Simulation summary

We ran LDA + Kubo-Greenwood on PBEsol geometries on randomly distributed Nb vacancies in niobium disilicide (NbSi2) in P6_222 (5.8 per 100 lattice sites, or 17% of the Nb sites, atoms at rest, averaged over directions) (remark: not checked against measurements) and found that its electrical resistivity in the T → 0 limit is 205 uOhm cm and its specific residual resistivity of the defects ρ_0/c is 35 μΩ cm per % of sites. We ran r2SCAN meta-GGA on Cl substituting for Si at the coincidence interface of Si-terminated CoSi2(111) with bcc Ta(110) (one solute atom per 1.22 nm², matched at 5:8 surface cells, rotated by 24.7°, Ta strained by 0.5% and -1.5%) (remark: not checked against measurements; an idealized interface, with no sites tried inside the Ta; the conductor would break within itself first) and found that its free-surface segregation energy from a substitutional site in bulk CoSi2 (negative if bound), solute on the CoSi2 fracture surface is -3.64 eV. When dicobalt hexacarbonyl tert-butylacetylene adsorbed on Ru (0001), bare (1.01 nm² cell, gas at 10 Pa) is calculated with transition-state theory on optB88-vdW//r2SCAN+rVV10 (remark: not checked against measurements; the adsorbed molecule has a nearly broken bond), the lg θ_eq for molecular adsorption at 250 °C, with no reactions considered is 0.0. We ran r2SCAN with HSE06 band edges on the point defect As_i in β-silicon nitride (remark: a lower state may be missing) and found that its zero-phonon line for electron capture in charge state +1 is 2.90 eV, its relaxation energy for electron capture in charge state +1 is 1.23 eV, its mean energy of the phonons coupled to electron capture by a center of charge +1 is 63 meV, its classical energy barrier to non-radiative electron capture by the defect in charge state +1 is 0.57 eV and its emission FWHM at 300 K for electron capture in charge state +1 is 0.71 eV. When an O atom (bonded to 2 In, 1 Ga and 1 Zn; 3.34 Å from the defect) at an O vacancy (charge 0; the missing O was bonded to 1 In, 1 Ga and 1 Zn; nearest metals Ga at 1.8 Å, In at 2.1 Å, Zn at 2.4 Å, Ga at 2.8 Å and Ga at 3.2 Å) in amorphous InGaZnO4 is calculated with r2SCAN meta-GGA (remark: such values missed their lab check; a learned potential made the glass; it may ionize in a larger cell), the ¹⁷O quadrupole coupling constant (C_Q) is -2.04 MHz and the asymmetry parameter η of the electric field gradient tensor is 0.66. When I abstraction from SiI3N(C(CH3)(NCH3))(CH3)* by the Si-terminated CoSi2(111) surface to give SiI2N(C(CH3)(NCH3))(CH3)* and I* is calculated with RPBE//rev-vdW-DF2 (remark: a lower, chelated state may have been missed; the reactant is unbound in this method, so this means little), the energy barrier for the surface reaction from the adsorbed initial state is 0.64 eV. We ran r2SCAN-D4//ωB97X-D3(BJ) on gaseous Ru(C2H4) (name: (ethylene)ruthenium) (remark: not checked against measurements) and found that its vertical ionisation energy (VIE) is 6.97 eV, its adiabatic ionisation energy is 6.91 eV, its vertical electron affinity EA_v is 0.55 eV, its EA (adiabatic) is 0.57 eV and its vertical detachment energy (VDE) of the anion is 0.55 eV. When a ferroelectric o-phase (Pca21) Hf0.5Zr0.5O2 (001) layer between two grounded Ir (110) contacts (8 cation planes thick, ordered alloy, fcc Ir strained to fit the film, abrupt single-domain model, polarization counted from cubic fluorite, polarized from bottom to top, with one O vacancy in the outermost layer at the top interface, one per 79 Å², neutral cell, planes counted from the interface that the polarization points away from) is calculated with r2SCAN+rVV10 (remark: not checked against measurements), the layer-resolved defect-induced band shift vs. E_F (cation layer 1) is -0.01 eV, the layer-resolved defect-induced band shift vs. E_F (cation layer 2) is -0.01 eV, the layer-resolved defect-induced band shift vs. E_F (cation layer 3) is -0.02 eV, the layer-resolved defect-induced band shift vs. E_F (cation layer 4) is -0.04 eV, the layer-resolved defect-induced band shift vs. E_F (cation layer 5) is -0.05 eV and the layer-resolved defect-induced band shift vs. E_F (cation layer 6) is -0.06 eV. When C on O's site in alpha-Al2O3 in R-3c (charge +2, atom: Al with 5 O at 1.78 to 2.01 Å and 1 C at 2.06 Å, 2.0 Å from the defect) is calculated with r2SCAN meta-GGA, the net Bader charge on Al in the ground state is 2.48 e and the defect-induced change in the Bader charge on aluminum is -0.03 e. When the gas-phase dissociation InH2(NiPr2)⁺ → InH2 + NiPr2⁺ (rearranged) is calculated with ωB97M-V//ωB97X-D3(BJ) (remark: not checked against measurements), the energy change on dissociation at 0 K is 0.79 eV. When HMe-amd adsorbed on Al/Co-terminated CoAl(110) (HMe-amd: N,N'-dimethylacetamidine) is calculated with detailed balance with unit sticking on r2SCAN+rVV10//rev-vdW-DF2 (remark: the same calculation in rev-vdW-DF2 missed its lab check on binding energies; the slab's lower magnetic state isn't used), the log10 of the rate constant for desorption in s⁻¹ at 200 °C is -2.3, the log10 of the rate constant for desorption in s⁻¹ at 300 °C is 1.6 and the log10 of the rate constant for desorption in s⁻¹ at 400 °C is 4.3. When near-interface oxygen vacancy in a-SiO2/a-InGaZnO4 (5.6 Å into the amorphous SiO2 from interface 2, at a site bonded to 2 Si) is calculated with HSE06 hybrid DFT (remark: one site in one model; not converged with the cell's size; this method missed its lab check), the effective correlation energy U (negative for negative-U behavior), charge state +1 is -3.33 eV. When gas-phase silyl group transfer between Ir(CH2CHCH2)(CO)3 and SiH4 producing Ir(SiH3)(CO)3 and CH3CHCH2 is calculated with PW6B95-D3(BJ)//ωB97X-D3(BJ) (remark: not checked against measurements), the Δ_rH(298 K) is -33.0 kJ mol⁻¹. When an H atom (neighbours In at 1.83 Å (which has 5 O); nearest O at 2.53 and 2.68 Å) at interstitial H (charge -1; as H on metal; nearest metals In at 1.8 Å, Ga at 2.3 Å, Ga at 2.9 Å, In at 3.0 Å and Ga at 3.2 Å) in amorphous InGaO_x (In/Ga = 1/1) is calculated with r2SCAN meta-GGA (remark: such values missed their lab check, which had only other elements; a learned potential made the glass; usually not the lowest form at this charge), the ²H quadrupole coupling constant C_Q is 0.042 MHz and the asymmetry parameter η of the electric field gradient tensor is 0.17. We ran RPBE on rescaled rev-vdW-DF2 geometries on Al_Ti defect at a depth of 4.2 Å in Si-terminated C49-TiSi2(021) (axes a < c < b) (remark: the same calculation in rev-vdW-DF2 missed its lab check on pure metals; the real surface would probably be partly covered by its own adatoms) and found that its formation energy of substitutional Al on the Ti site (referenced to the elemental solids) is 3.36 eV. We ran HSE06 hybrid DFT on interstitial Ti in monoclinic HfO2 in P21/c (charge +3, spin 1/2, about C1 symmetry, nucleus: O with 1 Ti at 2.15 Å and 4 Hf at 2.20 to 2.44 Å, 2.15 Å from the atom with the most spin) and found that its smallest-magnitude principal value of the ¹⁷O hyperfine tensor is 2.28 MHz, its oxygen-17 hyperfine interaction tensor eigenvalue with the middle absolute value is 3.08 MHz, its largest-magnitude principal value of the ¹⁷O hyperfine tensor is -9.26 MHz and its core-polarisation term of the isotropic ¹⁷O HFCC is 1.72 MHz. We ran DFT (PBEsol) on Sc_Al at the Al3Sc(111)//Ru(0001) CSL interface (one antisite atom per 0.87 nm², matched at 3:13 surface cells, rotated by 16.1°, Ru strained by 2.7% and 2.7%) (remark: the same calculation in r2SCAN missed its lab check; an idealized interface, with no sites tried inside the Ru; the conductor would break within itself first) and found that its change in work of separation per antisite atom (Rice–Wang), antisite on the Ru fracture surface, negative for embrittlement is -0.28 eV. We ran HSE06 + Boltzmann transport with a constant relaxation time on TaNi3 in Pmmn (r2SCAN structure, axes a < c < b) (remark: the same calculation in r2SCAN missed its lab check on Hall coefficients for a constant mean free path; so anisotropic that a polycrystal's value can lie far from the mean) and found that its weak-field ordinary Hall coefficient at 295 K with the magnetic field along the a axis is 5.80 ×10⁻¹⁰ m³/C, its 295 K ordinary Hall coeff. (low field, B along b, − for electrons, + for holes) is 1.40 ×10⁻¹⁰ m³/C, its low-field ordinary Hall coefficient R_H at 295 K for B ∥ c is 1.79 ×10⁻¹⁰ m³/C and its orientationally averaged weak-field ordinary Hall coefficient at 295 K is 3.00 ×10⁻¹⁰ m³/C. We ran r2SCAN-D4//ωB97X-D3(BJ) on the gas-phase dissociative ionization e⁻ + styrene → Ph⁺ + C2H3 + 2 e⁻ and found that its thermochemical threshold at 0 K is 12.83 eV. When gaseous GeH2(AsH3)⁺ (doublet, cation of: (arsine)dihydridogermanium) is calculated with ωB97X-D3(BJ), the central atom–ligand distance d(Ge–H) is 1.529 Å, the distance between Ge and As is 2.444 Å, the ∠As–Ge–H is 103 degrees and the hydrogen–germanium–hydrogen angle is 118 degrees. When Al-terminated Al3Ta(110) with an adlayer of H atoms (1.4 nm² cell) is calculated with rev-vdW-DF2 (remark: lies above a mixture of thinner and denser layers in rev-vdW-DF2), the WF at 4.3 per nm² is 3.99 eV and the q_Bader per adsorbate (average, 4.3 nm⁻²) is -0.74 e. When a Si atom (bonded to 4 O at 1.59 to 1.65 Å; 4.1 Å into the amorphous SiO2 from the electrode's outer plane) in a stack of metal-insulator-metal stack of amorphous HfO2 and amorphous SiO2 with TiN(001) electrodes (oxygen excess of 1.7 nm⁻²) is calculated with LAK ΔSCF on r2SCAN geometries (remark: atoms' shifts narrowly missed their lab check; one small model of the interface; the shift's zero is unsure by a few tenths of an eV; the frozen core made Si's shifts 12% too large in test molecules), the Si 2p binding energy shift relative to the average in amorphous SiO2 at 3 to 5.5 Å from the metal is 0.58 eV. We ran rev-vdW-DF2//r2SCAN+rVV10 on the reaction Mo(MeCp)(CO)2(NO) → O* + C8H7MoNO2* (Mo(MeCp)(CO)2(NO) = dicarbonyl(methylcyclopentadienyl)(nitrosyl)molybdenum) at a full inhibitor layer of acetic acid (bound by AcOH → C2H3O* + O* + ½ H2; 3.9 per nm²) on Mo (110), bare (1.54 nm² cell) (remark: not checked against measurements; from a constrained structure, not a true saddle) and found that its ΔE‡ relative to the separated reactants is -1.33 eV and its ΔE‡ shift of the TS level by the inhibitor (inhibited − uninhibited, best site on each) is 4.82 eV. We ran HSE06 hybrid DFT on polar orthorhombic HfO2 doped with 6.25% Sc (cation-site basis) with both compensating (1.56%) and uncompensated (1.56%) vacancies on the O sites (stress-free, one quasi-random Hf30Sc2O62 cell) (remark: not checked against measurements) and found that its calculated VBM–CBM gap (counting any defect levels) is 2.48 eV.